Calculated properties

crystal & system & functional & remark & result \\
\hline
S in place of one Si atom 0.6 Å below the Co/Si-terminated CoSi(100) surface & S relaxes off the site & rev-vdW-DF2 & - & vertical position of S above the clean surface's outermost atoms 0.66 Å; displacement Δr of S from its nominal lattice site 1.44 Å; r(S–nearest Si) 2.27 Å; r(S–nearest Co) 2.31 Å; q$_{Bader}$(S) -0.78 e; greatest distance moved by a host atom 0.15 Å \\
single sulfur solute atom on a substitutional site 5.2 Å below the (110) surface of rhodium & - & rev-vdW-DF2 & - & vertical position of S above the clean surface's outermost atoms -4.81 Å; displacement Δr of S from its nominal lattice site 0.54 Å; r(S–nearest Rh) 2.31 Å; q$_{Bader}$(S) -0.24 e; greatest distance moved by a host atom 0.07 Å \\
sulfur incorporated substitutionally at one site in the highest atomic plane of the stepped iridium (211) surface & S moves off-site on relaxation & rev-vdW-DF2 & - & vertical position of S above the clean surface's outermost atoms 0.48 Å; displacement Δr of S from its nominal lattice site 2.36 Å; r(S–nearest Ir) 2.32 Å; q$_{Bader}$(S) -0.22 e; greatest distance moved by a host atom 0.08 Å \\
subsurface S interstitial in Ru(0001) & 1.7 S atoms/nm², lowest-energy site 2.15–4.3 Å below the surface & rev-vdW-DF2 & metastable, as a structure with a displaced host atom lies lower & vertical position of S above the clean surface's outermost atoms -2.98 Å; r(S–nearest Ru) 2.13 Å; q$_{Bader}$(S) -0.42 e \\